With r2SCAN+rVV10, we obtain for anatase TiO2 co-doped with 1 Bi on Ti and 1 F on O sites per 16 formula units (lowest arrangement found, stress-free, space group P1, the ideal anatase cell's axes a ≤ b) (remark: not checked against measurements; functionals give different space groups) an a of 3.781 Å, a b-axis length of 3.802 Å, a unit-cell edge length c of 9.850 Å, a cell volume per formula unit of 35.41 Å3 and a maximum angular distortion of the unit cell from 90° of 0.2 °. Calculations on Sc-doped rutile TiO2 with 2 Sc replacing Ti and 1 O vacancy per 24 formula units (lowest arrangement found, stress-free, space group P1, the ideal rutile cell's axes a ≤ b) with r2SCAN+rVV10 (remark: not checked against measurements) yield an a of 4.601 Å, a b-axis length of 4.602 Å, a unit-cell edge length c of 2.984 Å, a cell volume per formula unit of 31.58 Å3 and a maximum angular distortion of the unit cell from 90° of 1.1 °. With r2SCAN+rVV10, we obtain for the polar Pca2₁ phase of HfO2 with 12.5 cat.% Y and compensating vacancies on 3.12% of O sites ((001) film at +2% biaxial strain, one quasi-random Hf28Y4O62 cell) (remark: not checked against measurements) a lattice constant a of 5.349 Å, a b-axis lattice constant of 5.158 Å and a cell parameter c of 5.049 Å. With PBEsol, we obtain for a Ruddlesden-Popper Sr5Ti4O13 supercell (2 f.u.) in which Ca replaces 2 of the Sr atoms (lowest arrangement found, stress-free, space group Cc, the ideal Ruddlesden-Popper cell's axes a ≤ b) (remark: not checked against measurements) an a of 3.889 Å, a b-axis length of 3.889 Å, a unit-cell edge length c of 35.297 Å, a cell volume per formula unit of 266.93 Å3, an average bond angle at the anions bridging octahedra of 170.3 ° and a maximum angular distortion of the unit cell from 90° of 0.3 °. Calculations on Pca2₁ ZrO2:C (1.56% anion-site substitution, 1.56% of O sites vacant for charge compensation) (stress-free, Zr32CO62 cell) with LDA (remark: not checked against measurements) yield a lattice constant a of 5.188 Å, a b-axis lattice constant of 5.037 Å and a cell parameter c of 5.054 Å. Calculations on layered hexagonal (held flat) AlN with Mg on 25% of the cation sites and Hf on 25% of the cation sites, with the dopants filling whole columns along c (stress-free, Al24Mg12Hf12N48 cell) with PBEsol (remark: not checked against measurements) yield a lattice constant a of 3.460 Å and a cell parameter c of 4.394 Å. With r2SCAN+rVV10, we obtain for AlN with dual cation substitution by Mg (8.33%) and Hf (8.33%) in the layered-hexagonal (h-BN-type) phase, layers held planar (clamped to the wurtzite phase's (0001) plane at +2% biaxial strain, one quasi-random Al40Mg4Hf4N48 cell) (remark: not checked against measurements) a lattice constant a of 3.234 Å and a cell parameter c of 4.369 Å. With r2SCAN+rVV10, we obtain for layered hexagonal (held flat) Al0.75Sc0.25N with As on 2.08% of the anion sites (stress-free, one quasi-random Al36Sc12N47As cell) (remark: not checked against measurements) a lattice constant a of 3.404 Å and a cell parameter c of 4.315 Å.